Simulation summary

formula	symmetry	case	theory	adsorption energy of H by HSE06+D4 [eV]
monoclinic Cs₂AsTe₃	P2₁/c, No. 14	(111̄) facet	the study of adsorption in HSE06+D4 (starting from r2SCAN+rVV10's structures)	0.66
cubic Sc₃Ni₆Ge₂	Im3̄m, No. 229	(110) facet	the study of adsorption in HSE06+D4 (starting from r2SCAN's structures)	-1.53
orthorhombic Y₃Cu₂Ga	Cmcm, No. 63	(010) facet	the study of adsorption in HSE06+D4 (starting from r2SCAN+rVV10's structures)	-0.906